Calculated properties

| crystal | space group | case | method | work function [eV] |
|---|---|---|---|---|
| BaSc4Al5 | P4/mmm | (101) surface, 13.6 Å film | r²SCAN | 3.20 |